First-principles data

Crystal & Symmetry & Case & Method & Remark & Result \\
\hline
magnesium mercury antimonide Mg$_{5}$Hg$_{3}$Sb & P6$_{3}$/mcm & wavelength: 300, thickness: 10 & PBEsol, from the optical spectrum & - & conduction-electron plasma energy 4.89 eV \\
intermetallic La$_{5}$LuIn$_{2}$ & I4/mmm & - & DFT-r2SCAN & - & net magnetization 0.00 μB/atom \\
lead thorium telluride PbThTe & P4/nmm & - & DFT-PBEsol & - & line resistivity at 8 nm linewidth and 300 K (square cross-section) 32.8 μΩ cm \\
intermetallic La$_{3}$NiPd$_{4}$ & P$\bar{6}$ & - & DFT-PBEsol & - & logarithmic average phonon frequency ω$_{log}$ 10.0 meV; product λ⟨ω²⟩ of EPC constant and mean square phonon frequency 41 meV² \\
Rb2(IO3)(NO3) & Pmn21 & - & r2SCAN+rVV10 & - & net magnetization 0.00 μB/atom \\
Ca3PN & Pm-3m & - & r2SCAN+rVV10 & - & formation enthalpy -1.25 eV per atom \\
gallium tin tantalum oxide GaSn$_{2}$TaO$_{6}$ & R3 & - & DFT-HSE06 & - & computed minimum direct band gap 3.60 eV; computed E$_{gap}$ with SO coupling 3.39 eV; crystallographic density D$_{x}$ 5.45 g cm⁻³; decomposition energy ΔE$_{d}$ (compound minus competing phases) 41 meV atom⁻¹ \\
Nb9Pd & R-3m & - & rev-vdW-DF2 & - & mean atomic volume 17.5 Å^3/atom \\
calcium carbide Ca$_{2}$C$_{3}$ & C2/m & - & the Wannier-Mott model (on r2SCAN's masses and permittivity) & - & a$_{exc}$ (Wannier-Mott) 10.0 Å; Wannier–Mott exciton Rydberg energy Ry* 0.110 eV \\
Hf3W2Ga3H & P63/mcm & - & a learned potential, Reuss's bound at 300 K, on a structure that the potential relaxed and DFT didn't & - & bulk modulus in the Reuss approximation at 300 K computed with a machine-learned force field 169.1 GPa \\
Na4WO5 & P-1 & - & DFT-HSE06 & without LO-TO splitting & highest phonon wavenumber at q = 0 (without LO–TO splitting) 814 cm⁻¹ \\
IrAsS & Pmn2$_{1}$ & - & DFT-r2SCAN & - & net magnetization 0.00 μB/atom \\
CdHTeF & P63 & - & DFT-r2SCAN & - & formation enthalpy -1.06 eV per atom \\
lithium magnesium phosphide LiMgP & P4/nmm & - & DFT-r2SCAN & - & net magnetization 0.00 μB/atom \\
hafnium titanium niobium hydride Hf$_{2}$Ti$_{2}$Nb$_{3}$H & I$\bar{4}$m2 & - & DFT-r2SCAN & - & mean atomic volume 16.9 Å^3/atom \\
Al2Te5 & C2/m & - & optB86b-vdW & - & formation enthalpy -0.31 eV per atom \\